crystal & symmetry & system & method & remark & result \\
\hline
Fe(acac)3 adsorbed on α-cristobalite SiO2(101) with 4.9 single silanols per nm² & - & coverage 0.61 per nm², intact & r2SCAN+rVV10 & this method missed its lab check & adsorption energy (negative if bound) -1.52 eV \\
restructured a-HfO$_{2}$ with F after substituting 2 F for each of 3.3 O atoms per nm² & - & reaction O(surface) + F2(g) → 2 F(surface) + 1/2 O2(g), 1.20 nm² cell & rev-vdW-DF2//r2SCAN+rVV10 & not checked against measurements; a rebuilt layer, which a real surface needn't reach; one patch of a glass that a learned potential made; the slab may be too thin & mean reaction energy (from zero up to this coverage) -4.45 eV \\
In-Ga-Zn oxide (amorphous, 1:2:1 metal atomic ratio) & - & O atom (bonded to 1 In, 1 Ga and 1 Zn; to 1 In, 1 Ga and 2 Zn without the defect; 3.18 Å from the defect) at an O vacancy (charge +2; the missing O was bonded to 1 In and 2 Ga; nearest metals Ga at 2.1 Å, In at 2.4 Å, Ga at 2.5 Å, Ga at 3.2 Å and Ga at 3.4 Å) & DFT (r2SCAN) & not checked against measurements; a learned potential made the glass; without the cell's charged background, about 0.2 eV higher per unit of positive charge; with the core hole its sign may differ & initial-state O 1s binding-energy shift (relative to its element's mean in the defect-free film) 0.48 eV; initial-state O 1s binding-energy shift (relative to the same atom without the defect) 0.27 eV \\
Co(PF$_{2}$)(PF$_{3}$)$_{2}$* → Co(PF$_{3}$)$_{2}$* + PF$_{2}$* on Al/Co-terminated CoAl(110) & - & - & optB88-vdW//rev-vdW-DF2 & the same calculation in rev-vdW-DF2 missed its lab check; the program warned about an electronic state; no saddle, as the path falls straight to the products & energy of the proposed path's top above the adsorbed reactant 0.51 eV \\
otherwise H-covered Ge(001)-2×1 under +1.5% in-plane strain & - & reaction Cl* + H* → HCl(g) (recombinative desorption) at neighbouring atoms of two dimers in one row (Ge-Cl and Ge-H), 2.64 nm² cell & r2SCAN+rVV10 & - & zero-point correction to the reaction energy (to the separated products) -0.06 eV \\
MgAl$_{2}$O$_{4}$ spinel & Fd$\bar{3}$m & Ge-for-Mg substitution ($\mathrm{Ge_{Mg}}$) & G0W0@r2SCAN + r2SCAN relaxation energies & the host's gap may be too narrow; not converged with the cell's size; not checked against measurements & transition level above valence band (+2/0) 5.36 eV \\
isolated system of one neutral arsenic atom and one neutral platinum atom & - & lowest electronic state found, classical scattering by the repulsive part of the potential, by centre-of-mass energy & scalar-relativistic LDA & not checked against measurements & momentum-transfer cross section (at 100 eV) 4.64 Å²; momentum-transfer cross section (at 300 eV) 3.10 Å²; momentum-transfer cross section (at 1000 eV) 1.76 Å²; momentum-transfer cross section (at 3000 eV) 0.982 Å² \\
clean AlN(10$\bar{1}$0) slab & - & O atom (bonded to C, and to Al of the surface) of intact adsorbed acetylacetone (enol), coverage 1.08 per nm² & r2SCAN ΔSCF on r2SCAN+rVV10 geometries & not checked against measurements; at best metastable, as a reacted form is lower & core-level O 1s binding-energy shift (relative to O bonded to C in gaseous Hacac) -0.88 eV; initial-state part of the O 1s shift (relative to O bonded to C in gaseous Hacac) 0.11 eV; final-state (screening) part of the O 1s shift (relative to O bonded to C in gaseous Hacac) -0.99 eV \\
free-standing (201) slab of antipolar orthorhombic (Pbca) Hf$_{0.5}$Zr$_{0.5}$O$_{2}$ with 8 cation layers & - & indexed on a 10.0 × 5.2 × 5.1 Å cell, Hf and Zr in alternate planes, bare & r2SCAN+rVV10 & the same calculation in HSE06 missed its lab check; the k-mesh can miss a band edge & ionisation energy (from the bulk band edge, mean of both faces) 6.49 eV \\
gas-phase dissociative ionization e⁻ + Pt(CO)2(CNMe) → Pt(CO)(CNMe) + CO⁺ + 2 e⁻ & - & CNMe: methyl isocyanide & PBE0-D3(BJ)//ωB97X-D3(BJ) & not checked against measurements & thermochemical threshold energy at 0 K 14.96 eV \\
Mn at the (11$\bar{2}$1)[1$\bar{1}$00] symmetric tilt grain boundary in hcp Ru & - & substituting for Ru, 2.39 solute atoms per nm² & DFT-PBEsol & - & magnetic moment of the Mn solute 2.26 μB \\
β-Ga$_{2}$O$_{3}$ & - & N-for-O substitution ($\mathrm{N_{O}}$), threefold (two tetrahedral Ga neighbors) O site, neutral, 1 unpaired electron, 1e20 defects/cm³ & HSE06 (partly with r2SCAN force constants) + T-matrix and Boltzmann transport & the same calculation in r2SCAN missed its lab check; leaves out scattering by the defect's spin or reorientation & mean phonon-defect scattering rate from the mass change alone (1.5 THz) 0.00029 ns⁻¹; mean phonon-defect scattering rate from the mass change alone (2 THz) 0.0010 ns⁻¹; mean phonon-defect scattering rate from the mass change alone (3 THz) 0.0042 ns⁻¹; mean phonon-defect scattering rate from the mass change alone (4 THz) 0.015 ns⁻¹; mean phonon-defect scattering rate from the mass change alone (6 THz) 0.34 ns⁻¹ \\
amorphous In-Zn oxide (In:Zn = 1:1) & - & In atom (bonded to 5 O and 1 H; to 6 O without the defect; 2.20 Å from the defect) at interstitial H (charge -1; as H on metal; nearest metals Zn at 1.7 Å, Zn at 1.8 Å, In at 2.2 Å, Zn at 3.3 Å and Zn at 3.3 Å) & DFT (r2SCAN) & such values missed their lab check, which had only other elements; a learned potential made the glass; usually not the lowest form at this charge; includes a lasting rearrangement of the glass & quadrupole coupling C_Q of ¹¹⁵In 61 MHz; field-gradient asymmetry η 0.01 \\
C & Fd$\bar{3}$m & in compression along [111], other stresses relaxed & DFT (r2SCAN) & - & true compressive stress (at 0.8% compressive strain) 10.2 GPa; true compressive stress (at 2% compressive strain) 26.3 GPa; true compressive stress (at 4% compressive strain) 55.7 GPa; true compressive stress (at 6% compressive strain) 88.2 GPa; true compressive stress (at 8% compressive strain) 123.8 GPa; true compressive stress (at 10% compressive strain) 162.5 GPa \\
Si/Ti-terminated Ti$_{5}$Si$_{3}$(0001) with one Si atom 2.6 Å below the surface replaced by Cl & - & - & RPBE on rescaled rev-vdW-DF2 geometries & the same calculation in rev-vdW-DF2 missed its lab check on pure metals & substitution energy (Cl taken from gaseous HCl minus ½ H2, Si returned to solid Si) 2.81 eV; segregation energy (from the like site 5.1 Å deep, negative if this site is favored) -0.05 eV \\
indium gallium zinc oxide InGaZnO$_{4}$ & P2/m & Zn-on-Ga antisite defect ($\mathrm{Zn_{Ga}}$), with its cations ordered, in its lowest form at each charge & DD-r2SCAN & the supercell may bias an open shell's anisotropy; not checked against measurements & slope of the formation energy with tensile biaxial strain in the (001) plane (charge 0) -39 meV/%; slope of the formation energy with tensile strain under uniaxial stress along [100] (charge 0) -14 meV/% \\